Calculated properties

Ca<sub>4</sub>Mg<sub>3</sub>In<sub>2</sub> [P-3m1] by r2SCAN → imaginary dielectric function ε<sub>2</sub> (interband only) at 0.5 eV 59, imaginary dielectric function ε<sub>2</sub> (interband only) at 0.75 eV 50, imaginary dielectric function ε<sub>2</sub> (interband only) at 1 eV 38, imaginary dielectric function ε<sub>2</sub> (interband only) at 1.25 eV 27, imaginary dielectric function ε<sub>2</sub> (interband only) at 1.5 eV 20, imaginary dielectric function ε<sub>2</sub> (interband only) at 2 eV 13
BaAsS<sub>2</sub> [P2<sub>1</sub>/c] by r²SCAN+rVV10 → effective mass of holes at 5° to the a-axis 0.59 m_e, effective hole mass along a direction tilted 5° from the normal to the a–b plane 2.6 m_e, hole effective mass along the b axis 7.6 m_e
rhombohedral cobalt hexafluorozirconate [R-3] by r²SCAN+U → hole effective mass m<sub>h</sub>* in the (001) plane 32 m_e
SrRuO3 [R-3c] by r2SCAN → imaginary dielectric function ε<sub>2</sub> (interband only) at 3 eV 5.9, imaginary dielectric function ε<sub>2</sub> (interband only) at 5 eV 2.9
SrCuVO<sub>4</sub>(OH) [P2<sub>1</sub>2<sub>1</sub>2<sub>1</sub>] by r2SCAN → bulk elastic modulus 74 GPa
Cs3PmDy2Te6 [C2/m] by r²SCAN+rVV10 → NN Dy–Te separation 3.10 Å, NN Pm–Te separation 3.16 Å, NN Cs–Te separation 3.74 Å
La5Ge3P [P63/mcm] by r2SCAN → La 5d PDOS per atom integrated over occupied states 1.9, La 4f PDOS per atom integrated over occupied states 0.2, La 4f-band center vs. E<sub>F</sub> (occupied states) -1.27 eV, Ge 4s PDOS per atom integrated over occupied states 1.4, Ge 4s-band center vs. E<sub>F</sub> (occupied states) -7.59 eV, Ge 4p PDOS per atom integrated over occupied states 3.1
La<sub>4</sub>PdAg<sub>3</sub> [Pmm2] by r2SCAN → magnetic moment 0.08 μ_B/atom